Computed values

Within transition-state theory on rev-vdW-DF2//r2SCAN+rVV10, the reaction Hf(NEtMe)4 → C12H31HfN4* + H* (by C-H scission; Hf(NEtMe)4 = tetrakis(ethylmethylamido)hafnium) at a full inhibitor layer of aniline (bound by aniline → C6H6N* + ½ H2; 2.0 per nm²) on clean W(110) surface (supercell area 1.48 nm², p_gas = 10 Pa) (remark: not checked against measurements; an unconfirmed saddle; assumes that the H is carried off; with estimated vibrations) is found to have a log10 of the net rate per site in s⁻¹, ignoring competing reactions (150 °C) of -0.3, a log10 of the net rate per site in s⁻¹, ignoring competing reactions (250 °C) of -1.7 and a log10 of the net rate per site in s⁻¹, ignoring competing reactions (350 °C) of -2.5.